Simulation summary

| formula | symmetry | case | theory | remark | result |
|---|---|---|---|---|---|
| wurtzite BeO | P6$_{3}$mc | Rh dopant on a Be site, 1/18 substitution | r²SCAN | - | calculated HOMO-LUMO gap 1.965 eV |
| HfPd8Al2 | Immm | (001) surface, 6.1 Å film | r²SCAN | - | surface energy 1.62 J m-2 |
| CaTaNO2 | I4/mcm | - | HSE | - | V/N 12.1 A^3/atom |
| Fe$_{2}$TlS$_{2}$ (iron thallium sulfide) | I4/mmm | (100) slab, 7.3 Å slab | HSE | doubtful: it includes the strain energy of another functional's geometry | surface energy 0.82 J m-2 |
| CaPtIn6 | P4/mmm | - | optPBE-vdW | - | electronic density of states near the Fermi level (within about 0.4 eV) 0.370 states/eV per atom |
| (11$\bar{2}$0)-oriented Mg$_{2}$Cd$_{2}$S$_{3}$Te surface | R3m | 8.4 Å slab | r2SCAN+rVV10 | - | CBM depth below vacuum 3.81 eV |
| KSmS$_{2}$ (potassium samarium sulfide) | R$\bar{3}$m | (11$\bar{2}$0) slab, 4.1 Å slab | r²SCAN | - | VBM depth below vacuum 5.18 eV |
| Ca-Co-Ga compound Ca$_{3}$Co$_{4}$Ga$_{2}$ | C2/m | (010) slab, 8.2 Å slab | MACE-MPA-0 (machine-learned potential) | - | surface energy 1.05 J m-2 |
| LaIrRhSb$_{2}$ (lanthanum iridium rhodium antimonide) | P4/nmm | (100) slab, 6.8 Å slab | GGA-PBEsol | - | surface energy 1.14 J m-2 |
| Sc$_{4}$OsCl$_{4}$ (scandium osmium chloride) | C2/c | (110) slab, 15.9 Å slab | r²SCAN | - | VBM depth below vacuum 3.54 eV |
| Zr$_{5}$Te$_{4}$ (zirconium telluride) | I4/m | - | HSE | - | electronic density of states near the Fermi level (within about 0.4 eV) 0.523 states/eV per atom |
| PdNi4 | - | (110) film, about 9 Å thick ({100} on the underlying cubic axes), with Au for the outermost Pd | HISS | doubtful: the run may have ended in a false, metastable or unconverged electronic or spin state | work function φ 4.46 eV |
| RbCrSe2 | R3m | (11-20) surface, 7.6 Å film | SCAN+rVV10 | - | largest local spin magnetic moment μ$_{spin}$ 3.208 μB |
| MnFe2Co3 | Cmmm | (010) surface, 12.0 Å film | r²SCAN | - | mean nearest-neighbour (NN) spacing 2.429 Å; geometric slab thickness excluding atomic radii 11.30 Å; separation of the closest pair of atoms 2.366 Å |
| Ti-Mo-Bi compound Ti$_{4}$MoBi | C2/m | Pb dopant on a Bi site, 1/6 substitution | r2SCAN+rVV10+SOC | doubtful: it includes the strain energy of another functional's geometry | substitution energy E$_{sub}$ 0.00 eV |
| Sr2Pt4CuAl3 | P-4m2 | Ni substituting for Cu, 1 in 4 | HSE | - | electronic density of states near the Fermi level (within about 0.4 eV) 0.382 states/eV per atom |